Computed values

## Ni2PtBi6 [P-31m]
r2SCAN+rVV10 results
Ni 3d electron count per atom (filled states): 8.9
Ni 3d-band center vs. E<sub>F</sub> (occupied states): -2.07 eV
Pt 5d electron count per atom (filled states): 9.0
Pt 5d-band center vs. E<sub>F</sub> (occupied states): -3.50 eV
Bi 6s electron count per atom (filled states): 1.8
Bi 6s-band center vs. E<sub>F</sub> (occupied states): -10.98 eV